CdI2-type MgI2 [P-3m1], sheet, 1 layer
functional: HSE06@PBE
computed band gap: 4.61 eV

YScGaN3 [P3m1], Ge substituting for N (next to 3 Ga and 3 Sc), 1 in 12
functional: HSE06
remark: doubtful
net spin moment of the cell: 0.001 μB
largest spin moment on one atom: 0.000 μB

Mo1 S1 Te1 [No. 160], 2D slab, 2 layers
functional: PBE+D3(BJ)
cleavage energy: 0.80 J/m²

VNbO4 [F222]
functional: r²SCAN
density of states within about 0.4 eV of the Fermi level: 0.390 states/eV per atom
spin polarisation near the Fermi level: 91.33 %
largest spin moment on one atom: 1.813 μB

AlInO3 [R3c], neutral O interstitial, 40-atom cell
functional: PBE
largest shift of a host atom: 0.500 Å

Ir1 O5 W1 [No. 38], tantalum dopant on a tungsten site, 1 in 4
functional: revPBE
density of states within about 0.4 eV of the Fermi level: 0.264 states/eV per atom

As1 Ga2 P1 [No. 26]
functional: PBEsol
density: 4.779 g/cm³
mean distance to the nearest neighbour: 2.377 Å
lattice constant a: 3.910 Å
lattice constant b: 6.771 Å
lattice constant c: 6.442 Å
mean distance from Ga to its 4 nearest neighbours: 2.402 Å

As4 Ga1 In4 P1 [No. 160], (11-20)-oriented surface, 8.4 Å film
functional: SevenNet-l3i5 (machine-learned potential)
surface energy: 0.45 J/m²